DFT results

| Compound | Symmetry | System | Theory | Remark | Result |
|---|---|---|---|---|---|
| tetragonal bismuth oxyselenide (Bi₂O₂Se) | I4/mmm, No. 139 | (101) surface plane, 3.7 Å thin film | PBE+D3(BJ) | - | electron affinity 3.49 eV |
| Zr₂N₂ClBr | - | Bi at the Zr position (site 1 of 2) in a sheet, 1/8 substitution | PBE | - | lattice constant a 3.679 Å; height between the outermost atoms 6.511 Å; mean distance from the doped site to its 4 nearest neighbours 2.323 Å; change in area per atom 1.746 % |
| (010)-oriented orthorhombic HfZr₂CN₂ surface | Imm2, No. 44 | 6.9 Å thin film | LDA | doubtful: it includes the strain energy of another functional's geometry | surface energy 2.00 J/m² |
| tetragonal KNa₂SbS₄ | I4̄2m, No. 121 | - | HSE06@PBE | - | calculated smallest direct gap 3.072 eV |
| (112̄0)-oriented rhombohedral InGa₄As₅ surface | R3m, No. 160 | 4.1 Å thin film | PET-OMat-S (machine-learned potential) | - | surface energy 0.41 J/m² |
| (010)-oriented monoclinic Ni₃Te₂ surface | P2₁/m, No. 11 | 5.7 Å thin film | LDA | - | density of states within about 0.2 eV of the Fermi level 0.967 states/eV per atom |
| monoclinic Sn₂GeSe₆ | C2/m, No. 12 | neutral F interstitial defect, pure-element reservoirs, 27-atom supercell | LDA | doubtful: it includes the strain energy of another functional's geometry | formation energy -2.69 eV |
| rhombohedral InFe₃O₆ | R3, No. 146 | neutral vacancy on the Fe sublattice (site 2 of 3), 40-atom host supercell | PBEsol | - | mean outward shift of the defect site's first shell of neighbours 0.124 Å; largest shift of a host atom 0.139 Å |
| (110)-oriented cubic Li₂ZnGe surface | F4̄3m, No. 216 | 6.5 Å thin film | LDA | - | surface energy 1.05 J/m² |
| trigonal PtSeTe | P3m1, No. 156 | sheet, 1L | rev-vdW-DF2 | - | formation energy -0.22 eV per atom |
| InAg3O2 | R-3m | - | PBEsol | - | volume 18.8 Å³ per atom |
| Ga4Se3S | P3m1 | Zn substituting for Ga (site 2 of 4), 1 in 16 | r2SCAN+D3(BJ) | doubtful: the moment doesn't fit the electron count, so bands are partly filled on this k-mesh | net spin moment of the cell 0.556 μB; largest spin moment on one atom 0.030 μB |
| rhombohedral MnNi₂TiO₆ | R3, No. 146 | Co at the Ni position (site 1 of 2), 1/8 substitution | PBEsol | - | largest spin moment on one atom 2.386 μB |
| PtNiGe2 | Pmc21 | (010) surface, 6.0 Å film | PW91 | doubtful: it includes the strain energy of another functional's geometry | surface energy 1.69 J/m² |
| monoclinic Ge₄OS₃ | Pm, No. 6 | - | rev-vdW-DF2 | - | lattice constant a 4.426 Å; lattice constant b 3.513 Å; lattice constant c 10.19 Å; β of the conventional cell 92.94 ° |
| trigonal Cd₂HgSeTe₂ | P3m1, No. 156 | - | PBEsol | - | shear modulus (Hill average) 13.62 GPa; Young's modulus (Hill average) 37.04 GPa; elastic constant C11 66.02 GPa; elastic constant C12 34.54 GPa; elastic constant C13 30.92 GPa; elastic constant C33 70.49 GPa |